Within PBE+D3(BJ), PbHgI<sub>4</sub> (space group P3m1) is found to have an E<sub>form</sub> of -0.75 eV atom⁻¹.
Within LAK, Hf<sub>2</sub>Zr<sub>3</sub>Se<sub>10</sub> (space group I4/mmm) (remark: doubtful: it includes the strain energy of another functional's geometry) is found to have an E<sub>form</sub> of -1.06 eV atom⁻¹.
Within DFT (PBE), barium aluminum niobate (space group P4/mmm) is found to have an E<sub>form</sub> of -2.87 eV atom⁻¹.
Within SevenNet-0 (machine-learned potential), Cu<sub>6</sub>AsPO<sub>8</sub> (space group P23) is found to have an E<sub>form</sub> of -0.88 eV atom⁻¹.
TiSiC<sub>2</sub> (space group R3m) was studied in DFT (PBEsol), where its E<sub>form</sub> equals -0.07 eV atom⁻¹.
Cd2BeSSe2 (space group I-4m2) was studied in DFT-LDA (remark: doubtful: it includes the strain energy of another functional's geometry), where its E<sub>form</sub> equals -0.61 eV atom⁻¹.
Within DFT (PBEsol), WMo<sub>3</sub>Si<sub>8</sub> (space group C2/m) is found to have an E<sub>form</sub> of -0.57 eV atom⁻¹.
Th<sub>2</sub>N<sub>2</sub>Te (space group I4/mmm) was studied in r2SCAN meta-GGA, where its E<sub>form</sub> equals -2.09 eV atom⁻¹.
LuScSi<sub>2</sub>O<sub>7</sub> (space group C2) was studied in DFT (PBEsol), where its E<sub>form</sub> equals -3.26 eV atom⁻¹.
Within SevenNet-l3i5 (machine-learned potential), PtRuNi2Si4 (space group Pm) is found to have an E<sub>form</sub> of -0.58 eV atom⁻¹.
Within DFT (PBE), Sc<sub>2</sub>AgGeN<sub>4</sub> (space group P-6m2) is found to have an E<sub>form</sub> of -0.69 eV atom⁻¹.
Within PET-OMat-S (machine-learned potential), FePt<sub>3</sub>B<sub>4</sub> (space group Pm) is found to have an E<sub>form</sub> of 0.00 eV atom⁻¹.
Measurements on Au2O3 (Fdd2) find a formation enthalpy of -12.98 kJ/mol, or -0.02691 eV/atom (298 K). auric oxide (space group Fdd2) was studied in SevenNet-l3i5 (machine-learned potential), where its E<sub>form</sub> equals -0.03 eV atom⁻¹.
Ru<sub>2</sub>CuAl<sub>6</sub> (space group C2/m) was studied in DFT (PBE), where its E<sub>form</sub> equals -0.46 eV atom⁻¹.
Within SCAN, GaAlSb<sub>2</sub> (space group Cm) (ordered, space group Cm, 39% unlike pairs) (remark: doubtful: it includes the strain energy of another functional's geometry) is found to have an E<sub>form</sub> of -0.18 eV atom⁻¹.
BiAlPAs (space group P3m1) was studied in PBE+D3(BJ), where its E<sub>form</sub> equals -0.04 eV atom⁻¹.
BaSrTi2O6 (space group Fm-3m) was studied in DFT (PBE) (remark: doubtful: it includes the strain energy of another functional's geometry), where its E<sub>form</sub> equals -3.09 eV atom⁻¹.
Within r2SCAN meta-GGA, GeSiCSn (space group P-4m2) (remark: doubtful: it includes the strain energy of another functional's geometry) is found to have an E<sub>form</sub> of 0.51 eV atom⁻¹.
In<sub>2</sub>AlP<sub>3</sub> (space group P3m1) was studied in DFT (PBEsol), where its E<sub>form</sub> equals -0.31 eV atom⁻¹.
Within LAK, CaZn<sub>3</sub>O<sub>4</sub> (space group P3m1) (remark: doubtful: it includes the strain energy of another functional's geometry) is found to have an E<sub>form</sub> of -2.04 eV atom⁻¹.
Within LAK, SnGe<sub>2</sub>Te<sub>3</sub> (space group P4/mmm) (remark: doubtful: it includes the strain energy of another functional's geometry) is found to have an E<sub>form</sub> of 0.07 eV atom⁻¹.
Within DFT (PBE), Tb3Co2Si3 (space group Cmcm) is found to have an E<sub>form</sub> of -0.73 eV atom⁻¹.
Cu<sub>3</sub>NiSb<sub>3</sub>As<sub>5</sub> (space group Pm) was studied in PET-OMat-S (machine-learned potential), where its E<sub>form</sub> equals 0.01 eV atom⁻¹.
Within PET-MAD-S 1.6 (machine-learned potential), 2H-SiGe is found to have an E<sub>form</sub> of 0.03 eV atom⁻¹.
HgCd<sub>2</sub>SSe<sub>2</sub> (space group Imm2) was studied in PET-OMat-S (machine-learned potential), where its E<sub>form</sub> equals -0.47 eV atom⁻¹.
KYPdO<sub>3</sub> (space group Imm2) was studied in revPBE (remark: doubtful: it includes the strain energy of another functional's geometry), where its E<sub>form</sub> equals -1.70 eV atom⁻¹.
BaAs<sub>2</sub> (space group P6/mmm) was studied in DFT (PBEsol), where its E<sub>form</sub> equals -0.77 eV atom⁻¹.
cubic rubidium hexabromostannate was studied in DFT-LDA (remark: doubtful: it includes the strain energy of another functional's geometry), where its E<sub>form</sub> equals -1.47 eV atom⁻¹.
PtNiSi<sub>2</sub> (space group P4mm) was studied in DFT (PBEsol), where its E<sub>form</sub> equals -0.57 eV atom⁻¹.
Na4ReN2S (space group P4/mmm) was studied in DFT (PBEsol), where its E<sub>form</sub> equals -0.41 eV atom⁻¹.
When SiO2 (phase not stated) is measured, the formation enthalpy is -217.5 kcal/mol (298 K, rotating bomb calorimetry). Within DFT-LDA, beta-quartz silica is found to have an E<sub>form</sub> of -3.14 eV atom⁻¹.
Within PBE+rVV10L, CoFe (space group Cmmm) (remark: doubtful: it includes the strain energy of another functional's geometry) is found to have an E<sub>form</sub> of 0.03 eV atom⁻¹.